First-principles data

When a (112)-oriented Zr3SiO8 surface (I-42m, no. 121) (against: GaAs) is calculated with band alignment (HSE06, as a correction to r²SCAN) (remark: from the mean of two faces 1.0 eV apart), the HSE06 conduction band offset relative to GaAs is 0.96 eV, the HSE06 hole injection barrier from GaAs is 3.34 eV and the lower of the HSE06 electron and hole injection barriers from GaAs is 0.96 eV.

We ran band alignment (HSE06, as a correction to r²SCAN+U) on the (100) surface of MgNi3O4 (Pm-3m) (against: GaAs) (remark: from the mean of two faces 0.4 eV apart) and found that its HSE06 conduction band offset relative to GaAs is 2.85 eV, its HSE06 hole injection barrier from GaAs is 0.47 eV and its HSE06 barrier min(Φ_e, Φ_h) for injection from GaAs at the most stable surface is 0.47 eV.

When the (0001) surface of CaNiTeO6 (P312) (against: GaAs) is calculated with band alignment (HSE06, as a correction to r²SCAN+U), the HSE06 conduction band offset relative to GaAs is 1.22 eV, the HSE06 hole injection barrier from GaAs is 0.61 eV and the lower of the HSE06 electron and hole injection barriers from GaAs is 0.61 eV.

When a (110)-oriented trirutile Cr2WO6 surface (atoms: relaxed in HSE06, against: GaAs) is calculated with band alignment (HSE06, as a correction to r²SCAN), the HSE06 conduction band offset relative to GaAs is -1.19 eV, the HSE06 hole injection barrier from GaAs is 2.67 eV and the lower of the HSE06 electron and hole injection barriers from GaAs is -1.19 eV.